A surface O atom (bonded to Si, and to W of the adsorbate; 0.3 Å below the adsorbate-free surface's top heavy atom) beside the adsorbed product of the step O-WCl4* + AlHMe2 → O-WHCl3* + AlMe2Cl (earlier: WCl5 binds at O-H and loses Cl as HCl) on SiO2(101) (α-cristobalite, single SiOH: 4.9 nm⁻²) (adsorbed at an areal density of 0.61/nm²) was studied in r²SCAN+rVV10 (remark: the product may have lower forms), where its r(O-Si) equals 1.66 Å and its O–W(ads) bond length equals 1.85 Å. Within r²SCAN+rVV10, a surface O atom (bonded to Si, and to Ga of the adsorbate; level with the adsorbate-free surface's top heavy atom) beside the adsorbed product of the step O-H* + GaMe3 → O-GaMe2* + CH4 on Si(100)-(2×1):H,OH with one of each on every dimer and all OH along the same edge of the row (adsorbed at an areal density of 0.85/nm²) (remark: the surface is metastable, as it has a lower form; the product may have lower forms) is found to have a r(O-Si) of 1.61 Å and an O–Ga(ads) bond length of 1.86 Å. The Si_Ge–O_i center in diamond-cubic Ge (Fd-3m, #227) (Cs-symmetric defect with net charge 0, using measured cell parameters) was studied in RPBE, where its bond length r(O–Si) at the defect centre (64-site cell, one-point Brillouin-zone sampling) equals 1.629 Å. The O_As–Si_Ga center in zinc-blende GaAs (q = 0, point group Cs) was studied in HSE06 at r²SCAN's lattice, where its bond length r(O–Si) at the defect centre (64-site cell, one-point Brillouin-zone sampling) equals 1.618 Å.